Calculated properties

ZnTe model cluster Zn(OH)(H₂O)₂-TeH at the second transition state of its zinc–tellurium bond scission by HBr in aqueous medium, 3 further explicit waters, etchant at 1 mol/L, its parts already together, a path on which the metal first binds the new group; at this point: Zn-Te breaks by B3LYP-D4/C-PCM → zinc–tellurium separation along the bond to the leaving group 3.310 Å, magnitude of the unstable-mode frequency 46 cm^-1